DFT results

Compound  Symmetry  System  Method  Remark  Result
tetragonal GaPt₄Sc₅  P4/mmm  (110) surface, 9.3 Å film  vdW-DF-C09  doubtful: it includes the strain energy of another functional's geometry  E_surf 1.63 J m⁻²
hexagonal Sn₃Sc₁₀Sb₃  P6̄2m  neutral Sb vacancy, 32-atom cell  r²SCAN  -  average outward breathing displacement of the defect's nearest neighbours -0.011 Å; maximum displacement of a host atom from its unrelaxed position 0.099 Å
rhombohedral MoNa₃O₃F₃  R3  -  r²SCAN  -  calculated largest E_g near the Fermi energy 4.433 eV; calculated highest occupied to lowest unoccupied eigenvalue gap 4.433 eV
hexagonal tripotassium phosphide  P6₃/mmc  -  SevenNet-0 (machine-learned potential)  -  volume per atom 35.7 Å^3/atom
tetragonal CdFrP  P4/nmm  (100) surface, 9.0 Å film  GGA-PBEsol  -  E_vac − E_VBM 3.00 eV
W2SiGe3  Amm2  -  TASK  -  D(E) averaged from about 0.4 eV below to about 0.4 eV above E_F 0.292 states/eV per atom
orthorhombic B₄AlSb₃As₂  Imm2  -  BEEF-vdW  -  ΔH_f 0.32 eV atom⁻¹
tetragonal NiHfY  P4/nmm  (101) surface, 14.6 Å film  r2SCAN+rVV10  -  workfunction 2.90 eV
cubic Ni₅Mo  F4̄3m  W replacing Mo, 1 in 4  r²SCAN  -  unit cell dimension a 6.468 Å; average distance from the impurity site to the 16 nearest atoms 2.704 Å; ΔV_atom/V_atom -0.101 %
tetragonal Zn₂CuTa  P4mm  -  r²SCAN  -  D(E) averaged from about 0.4 eV below to about 0.4 eV above E_F 0.383 states/eV per atom
monoclinic tungstyl chloride  Cc  two-dimensional structure, 3 layers  HSE12s  -  CBM effective mass 0.47 m0
rhombohedral BiInTe₂  R3m  (112̄0) surface, 8.8 Å film  GGA-PBEsol  -  conduction band minimum below the vacuum level 3.86 eV
cubic SrBa₄B₃N₆  Im3̄m  K replacing Ba, 1 in 8  HSE  -  D(E) averaged from about 0.4 eV below to about 0.4 eV above E_F 0.297 states/eV per atom
monoclinic Ag₃Au₂  C2/m  neutral B interstitial, 30-atom cell  SG4  -  D(E) averaged from about 0.4 eV below to about 0.4 eV above E_F 0.288 states/eV per atom
monoclinic Al₄Ag₂La₃  C2/m  (110) surface, 8.5 Å film  vdW-DF-C09  -  workfunction 2.95 eV
tetragonal AgBa₅  P4/mmm  (110) surface, 5.9 Å film  r²SCAN  -  D(E) averaged from about 0.2 eV below to about 0.2 eV above E_F 1.295 states/eV per atom
tetragonal Ga₄Au₃IrLa₂  P4̄m2  neutral Ga vacancy (site 1 of 3), 30-atom cell  r²SCAN  -  D(E) averaged from about 0.4 eV below to about 0.4 eV above E_F 0.551 states/eV per atom
rhombohedral ordered ScTe₀.₅S₀.₅  R3m  neutral Te vacancy, 28-atom cell, from the pure elements  LDA  doubtful: it includes the strain energy of another functional's geometry  formation enthalpy 3.93 eV
trigonal ordered Sr₀.₅Ca₀.₅Si₂  P3̄m1  Sc replacing Ca, 1 in 4  LAK  -  substitution energy 0.59 eV
Al6AsSb5  Cm  neutral As-on-Al antisite (site 5 of 6), 48-atom cell, from the pure elements  r²SCAN  -  formation enthalpy 1.76 eV
monoclinic Bi₂Gd₂S₃O₃  Cm  -  PBEsol+SOC  -  max. atomic spin moment m_s 6.728 μB; maximum on-site orbital magnetic moment (absolute value) 0.020 μB
La3YPt8  Cm  -  TM  doubtful: the average over energy may be far from the value at the Fermi level itself, and can even change the other way  D(E) averaged from about 0.4 eV below to about 0.4 eV above E_F 0.508 states/eV per atom
RuIr8  I4/mmm  -  SevenNet-0 (machine-learned potential)  -  volume per atom 14.5 Å^3/atom
tetragonal NbK₂FrO₄  I4̄2m  -  GGA-PBEsol  -  C33 33.07 GPa; C44 10.73 GPa; Hill-averaged Poisson ratio 0.352; aggregate compressional wave velocity V_P 3.234 km/s; transverse elastic wave velocity in the polycrystal 1.546 km/s; elastic Debye temperature θ_D 186.1 K